DFT (PBEsol) gives monoclinic Sc6ZrTiO2 (space group Cm) a density of states within about 0.2 eV of the Fermi level of 1.159 states/eV per atom, a shear modulus (Hill average) of 50.29 GPa, a Young's modulus (Hill average) of 127.6 GPa, a Poisson's ratio (Hill average) of 0.269, a longitudinal speed of sound in a polycrystal of 6.239 km/s and a transverse speed of sound in a polycrystal of 3.510 km/s.
DFT (PBEsol) gives orthorhombic Ti6TeS (space group Amm2) (Amm2-ordered, unlike-pair fraction 0%) a density of states within about 0.4 eV of the Fermi level of 0.914 states/eV per atom.
LAK predicts that tetragonal CsMg4Bi3 (space group P4/mmm) has a formation energy of -0.35 eV/atom.
optB88-vdW gives Sc2STe2 (space group Cm) (remark: doubtful: it includes the strain energy of another functional's geometry) a formation energy of -1.38 eV/atom.
EAM (force field) predicts that trigonal CoPtNi (space group P3m1) (under biaxial strain of +1.5% in the (11-20) plane) has a volume of 12.4 Å³/atom.
SCAN predicts that tetragonal ZrMn2Zn3 (space group P4/mmm) (under biaxial strain of -3% in the (001) plane) has a magnetic moment of 0.00 μB/atom.
hybrid DFT (HSE06) gives orthorhombic MgCd2Zn3Te6 (space group Pmm2) a calculated band gap of 1.96 eV.
DFT (r2SCAN) gives V4Ru8Ga3Si (space group Pmmm) (-1% uniaxial strain along [010]) a density of states within about 0.4 eV of the Fermi level of 0.505 states/eV per atom, an energy relative to the unstrained cell of 1.411 meV/atom and a uniaxial stress, positive in tension of -3.361 GPa.
r2SCAN+rVV10 gives monoclinic MoSe2 (molybdenum diselenide) (space group C2/m) a shear modulus (Hill average) of 27.41 GPa, a Young's modulus (Hill average) of 68.70 GPa and a Poisson's ratio (Hill average) of 0.253.
DFT (r2SCAN) predicts that hexagonal NiWP2 (space group P63/mmc) has a density of states within about 0.2 eV of the Fermi level of 0.237 states/eV per atom, a shear modulus (Hill average) of 122.7 GPa, a Young's modulus (Hill average) of 306.7 GPa, an elastic constant C11 of 335.8 GPa, an elastic constant C12 of 130.7 GPa and an elastic constant C13 of 133.4 GPa.
DFT (PBEsol) gives rhombohedral Pb3Ge3Si2 (space group R3m) a volume of 26.9 Å³/atom.
HSE06+D3 predicts that monoclinic C3H2F6O4S2 (space group P21) has a calculated band gap of 7.24 eV.
DFT (r2SCAN) gives Na2Se5 (space group C2/m) (+1.5% shear strain between [001] and [010]) a median energy of the optical transitions of 2.714 eV, an energy relative to the unstrained cell of 0.063 meV/atom and a shear stress of 0.058 GPa.
SevenNet-l3i5+D3(BJ) (machine-learned potential) predicts that orthorhombic Pb2ZrSnO6 (space group Pmm2) (remark: without LO-TO splitting) has a highest zone-center phonon of 740 cm-1.
MACE-MPA-0 (machine-learned potential) gives Ti3VRu4 (space group P4/mmm) a bulk modulus of 240 GPa.
DFT (PBEsol) gives tetragonal Mg2BeZn2Te5 (space group I-4m2) (uniaxially strained by -1.6% along [110]) a calculated smallest direct gap of 1.784 eV.